- H interstitial in amorphous In₂O₃, q = +1, hydroxyl site: O coordinated by In (2.23 Å), In (2.32 Å), In (2.33 Å), next O 2.29 Å away from H: r²SCAN (remark: a learned potential made the glass; this method's wavenumbers just missed their lab check) O-H stretching vibration wavenumber without anharmonic correction 3672 cm^-1, interatomic distance of the O–H bond 0.970 Å, QTAIM charge of H 0.56 e
- interstitial H in amorphous InGaZnO4 (cooled at 270 K/ps), charge -1, as a hydroxyl whose O is bonded to Zn at 1.99 Å, In at 2.17 Å, In at 2.45 Å, with the next O 1.55 Å from H: r²SCAN (remark: a learned potential made the glass; this method's wavenumbers just missed their lab check) O-H stretching vibration wavenumber without anharmonic correction 2863 cm^-1, interatomic distance of the O–H bond 1.006 Å, QTAIM charge of H 0.63 e
- a-Ga-Zn-O (Ga:Zn = 1:1) containing an H_i defect, q = +1, H attached to an O that binds Zn at 2.05 Å, Zn at 2.05 Å and Ga at 2.19 Å, with the second-nearest O 2.0 Å from H: r²SCAN (remark: a learned potential made the glass; this method's wavenumbers just missed their lab check) O-H stretching vibration wavenumber without anharmonic correction 3515 cm^-1, interatomic distance of the O–H bond 0.977 Å, QTAIM charge of H 0.59 e
- a-In-Ga-O (In:Ga = 1:5) containing an H_i defect, q = -1, H attached to an O that binds Ga at 1.99 Å, Ga at 2.18 Å and In at 2.25 Å, with the second-nearest O 2.29 Å from H: r²SCAN (remark: a learned potential made the glass; this method's wavenumbers just missed their lab check) O-H stretching vibration wavenumber without anharmonic correction 3730 cm^-1, interatomic distance of the O–H bond 0.967 Å, QTAIM charge of H 0.57 e
- H interstitial in amorphous In-Ga-Zn-O (In:Ga:Zn = 1:3:6), hydroxyl form, q = -1, O bound to Zn/In at 1.96/2.12 Å, next-closest O to H 1.66 Å away: r²SCAN (remark: a learned potential made the glass; this method's wavenumbers just missed their lab check) O-H stretching vibration wavenumber without anharmonic correction 3268 cm^-1, interatomic distance of the O–H bond 0.984 Å, QTAIM charge of H 0.60 e
- a-In-Ga-O (In:Ga = 1:1) containing an H_i defect, charge -1 (hydroxyl), O–Ga bond length 2.09 Å, O–In 2.40 and 2.40 Å, H to next O 2.25 Å: r²SCAN (remark: a learned potential made the glass; this method's wavenumbers just missed their lab check) O-H stretching vibration wavenumber without anharmonic correction 3630 cm^-1, interatomic distance of the O–H bond 0.973 Å, QTAIM charge of H 0.58 e
- H interstitial in amorphous In-Ga-Zn-O (In:Ga:Zn = 1:2:1), charge state -1, H forms a hydroxyl on an O with two Ga neighbours (1.89, 1.99 Å), nearest other O 2.12 Å from H: r²SCAN (remark: a learned potential made the glass; this method's wavenumbers just missed their lab check) O-H stretching vibration wavenumber without anharmonic correction 3479 cm^-1, interatomic distance of the O–H bond 0.980 Å, QTAIM charge of H 0.61 e
- interstitial H in amorphous In-Zn oxide (In:Zn = 1:2), charge +1, as a hydroxyl whose O is bonded to Zn at 2.07 Å, Zn at 2.13 Å, In at 2.36 Å, with the next O 1.97 Å from H: r²SCAN (remark: a learned potential made the glass; this method's wavenumbers just missed their lab check) O-H stretching vibration wavenumber without anharmonic correction 3652 cm^-1, interatomic distance of the O–H bond 0.968 Å, QTAIM charge of H 0.57 e